| crystal | space group | theory | lowest optical-branch frequency at the BZ center (negative for an imaginary mode) [cm⁻¹] |
|---|---|---|---|
| LiAg5Pb2 | Pm | PET-MAD-S 1.6 (machine-learned potential) | 49.02 |
| AcN | P63mc | PET-OMat-S (machine-learned potential) | 61.05 |